DFT results

* isolated Co atom on Cu(111) precovered with 1/4 monolayer of Cl: r²SCAN+rVV10 (remark: the added element's arrangement is assumed) distance to the nearest Cl atom (at its lowest site) 2.16 Å, height above the clean surface's outermost atom (at its lowest site) 0.14 Å, Bader charge (at its lowest site) 0.72 e, magnitude of its Hirshfeld spin moment (at its lowest site) 2.03 μB